r²SCAN gives H at the Σ7 (21-30)[0001] symmetric tilt grain boundary in hcp Ru (most stable site, one solute atom per 0.61 nm²) a shortest H-Ru distance from the solute of 1.88 Å, a Bader charge of the H solute of -0.22 e and a Voronoi volume of the H solute of 8.9 Å³.
LDA gives a 3-layer WS2 slab with the stacking sequence AbA BcB AbA (sites lettered from the bottom, anions in capitals, in an applied vertical field D/ε0, positive upward, atoms held fixed, steps are vacuum above minus below, without the applied field's own drop) (remark: not checked against measurements) an electrostatic potential step at 2 V/nm of 3104.9 mV.
HSE predicts that Ni substituting for Si in 4H-silicon carbide (4H polytype, charge 0, spin 1, on the hexagonal site of Si, about Cs symmetry, nucleus: Ni with 4 C at 1.95 to 1.97 Å, part of the defect and with the most spin) (remark: transition-metal guests' couplings missed their lab check; much of the isotropic part may be the PAW potential's error; the orbital term is left out, and may be large) has a principal ⁶¹Ni hyperfine value (smallest in size) of 1.58 MHz, a principal ⁶¹Ni hyperfine value (middle in size) of 43.4 MHz, a principal ⁶¹Ni hyperfine value (largest in size) of 67.8 MHz and a core-polarization part of the isotropic ⁶¹Ni hyperfine coupling of 54.6 MHz.
r²SCAN gives Cl substituting for Si at the coincidence interface of B20 CoSi(001) with O-terminated α-quartz SiO2(0001) (one solute atom per 1.54 nm², matched at 8:7 surface cells, rotated by 0°, SiO2 strained by 2.9% and 1.8%) (remark: this method missed its lab check; an idealized interface, with no sites tried inside the SiO2; the partner has distorted; the host has moments that may be an artifact; the interface was relaxed in a higher electronic state; a lower, rearranged form isn't counted; the conductor would break within itself first; the fracture surfaces are metastable; the bare oxygen-rich face may have a lower form) a Rice-Wang change in the work of separation per solute atom (negative if embrittling) (solute on the CoSi fracture surface) of -1.72 eV and a change in the work of separation per area (solute on the CoSi fracture surface) of -0.18 J/m².
RPBE//rev-vdW-DF2 gives the cyclo[C(CH2CH3)(SiH2)CHCHCHCH](ad) → C2H5C5H4(ad) + SiH2(ad) reaction on the Ni termination of δ-Ni2Si(100) (unit cell with b < a < c) (remark: not checked against measurements) a reaction energy (each species adsorbed separately) of -0.10 eV.
ωB97M-V//ωB97X-D3(BJ) gives gaseous SeI (name: selenium monoiodide) a Se 4p share of the orbital emptied by vertical ionization of 75 %, a I 5p share of the orbital emptied by vertical ionization of 25 % and a root-mean-square radius of the orbital emptied by vertical ionization of 1.8 Å.
PBE0-D3(BJ)//ωB97X-D3(BJ) predicts that the gas-phase EI fragmentation pathway MoH(CO)3 + e⁻ → [MoH(CO)2]⁺ + CO + 2e⁻ (remark: not checked against measurements; a ground state's spin is unsure) has a thermochemical threshold energy at 0 K of 9.16 eV.
ωB97M-V/SMD//B3LYP-D4 predicts that the aqueous cleavage of the Si-Si bond of Si(OSiH3)2(SiH3)-SiH3 (a cluster model of silicon under its native oxide) by water (3 further explicit waters, in pure water, direct path with no adduct) (remark: this method missed its lab check) has a Gibbs energy barrier at 25 °C (largest rise from the reactants or any minimum reached first) of 89.9 kJ/mol and a log10 of the Eyring rate per bond in s⁻¹ (25 °C, in pure water) of -3.0.
harmonic transition-state theory on RPBE//rev-vdW-DF2 predicts that the reaction MoH2Cp2* → MoH2(Cp)* + (Cp)* on Mo(110) precovered with 6.8 O per nm² (1.75 nm² cell) (remark: may be too fast, as any rise to the separated fragments isn't counted) has a log10 of the forward rate constant in s⁻¹ (200 °C) of 10.7, a log10 of the forward rate constant in s⁻¹ (300 °C) of 11.0, a log10 of the forward rate constant in s⁻¹ (400 °C) of 11.3 and a log10 of the reaction probability per collision from the gas (300 °C, if the layer doesn't block it) of -0.8.
r2SCAN+rVV10 predicts that the etch step HBr(g) → Br (held as an anion, near the surface but with no covalent bond to it) + H (on 1 OH) (HBr splitting its H-Br bond, starting over Al and O) on a-Al2O3 with 7.2 OH/nm² (1.11 nm² cell) (remark: one patch of a glass that a learned potential made; the surface is metastable, as it has a lower form) has a zero-point correction to the adsorption energy before reaction of 0.05 eV and a zero-point correction to the reaction energy (from the separated reactants to the product) of 0.15 eV.
scalar-relativistic PBE0 predicts that a single gas-phase pair of neutral Ga and Au atoms (lowest electronic state found, relative to the separate atoms) (remark: not checked against measurements) has an interaction energy (0.35 Å apart) of 8474.7 eV, an interaction energy (0.4 Å apart) of 5796.7 eV, an interaction energy (0.45 Å apart) of 4093.3 eV, an interaction energy (0.5 Å apart) of 2937.6 eV, an interaction energy (0.6 Å apart) of 1540.1 eV and an interaction energy (0.7 Å apart) of 855.3 eV.
PBEsol + spin-orbit coupling + Landauer transport gives the Al-substituted (Ir site) asymmetric 52.2° Σ75 (3 -4 0)/(2 -11 10) boundary in IrAl (CsCl type) (lowest arrangement found, 5.95 antisite atoms per nm²) (remark: the same calculation in r2SCAN missed its lab check on pure metals' clean boundaries; a lower structure may exist; may not be converged) a specific resistance of 13.3 fΩ m², a mean electron reflection probability (incident from the (3 -4 0) grain) of 80.2 %, a mean electron reflection probability (incident from the (2 -11 10) grain) of 80.4 % and a Landauer conductance per area of 0.06034 ×10¹⁵ S/m².